Calculated properties

According to GAM, ordered Mg0.25Cd0.5Zn0.25Te in R3m (R3m atomic arrangement with 10% mixed pairs) (remark: doubtful: it includes the strain energy of another functional's geometry) has an energy of formation of -0.35 eV per atom. At the MACE-MPA-0 (machine-learned potential) level, Cr3Ir7 in C2/m shows an energy of formation of -0.19 eV per atom. At the SevenNet-0 (machine-learned potential) level, PdRuF6 in P3 shows an energy of formation of -1.44 eV per atom. At the r²SCAN level, RbRh3O6 in C2/m (remark: doubtful: it includes the strain energy of another functional's geometry) shows an energy of formation of -1.13 eV per atom. According to LDA, SiSeS in Pbcm (Pbcm order with 33% unlike pairs) (remark: doubtful: it includes the strain energy of another functional's geometry) has an energy of formation of -0.53 eV per atom. According to GGA-PBEsol, Pd3Ag2Sn in Cmmm has an energy of formation of -0.31 eV per atom. At the PET-OMat-S (machine-learned potential) level, AlGaSnBi2 in P4/nmm shows an energy of formation of 0.16 eV per atom. According to r²SCAN+rVV10, InSn3 in I-42d (remark: doubtful: it includes the strain energy of another functional's geometry) has an energy of formation of 0.05 eV per atom. According to HSE06+D3(BJ), Hf3S5Te in P3m1 (remark: doubtful: it includes the strain energy of another functional's geometry) has an energy of formation of -1.70 eV per atom. At the r²SCAN-L level, WSnTe4 in Cm (remark: doubtful: it includes the strain energy of another functional's geometry) shows an energy of formation of 0.13 eV per atom. At the LDA level, HfPdMn in I4mm (remark: not the ground state; doubtful: it includes the strain energy of another functional's geometry) shows an energy of formation of -0.13 eV per atom. At the r²SCAN level, Pb6CdSe7 in I4/mmm shows an energy of formation of -0.66 eV per atom.